{"formula": "tetragonal SnAg₂MgSe₄", "sg": "I4̄", "case": "lead-for-tin substitution, 1 in 4", "xc": "hybrid DFT (HSE06)", "remark": "doubtful", "theoretical widest gap near the Fermi level [eV]": 0.928}
{"formula": "tetragonal Pb₄CaS₅", "sg": "I4/m", "case": "aluminum-for-lead substitution, 1 in 12", "xc": "DFT (LDA)", "substitution energy [eV]": 0.0}
{"formula": "orthorhombic IrCa₂Sr", "sg": "Cmcm", "case": "(0 0 1) surface, 13.8 Å film", "xc": "mBEEF", "work function [eV]": 2.8}
{"formula": "HfSnZnN", "sg": "Cmcm", "xc": "PET-OMAD-S (machine-learned potential)", "volume [Å³/atom]": 18}